First-principles data

Calculations on a two-dimensional crystal of ZnGeCl₆ with HSE03 yield a computed widest gap near the Fermi level of 3.680 eV and a computed gap between filled and empty levels of 3.680 eV.